Simulation summary

Q: What does PET-MAD-S 1.6 (machine-learned potential) give for a Pb substitutional on Si (site 6 of 9) in Ge₅Si₉C₂ (Cm, No. 8) (1 in 27)?
A: The substitutional energy is 1.8 eV.

Q: What does r²SCAN give for a Ru substitutional on Rh in Rh₂AgSn₄ (R-3m, No. 166) (1 in 8)?
A: The average DOS within approximately ±0.4 eV of the Fermi level is 0.415 states/eV per atom.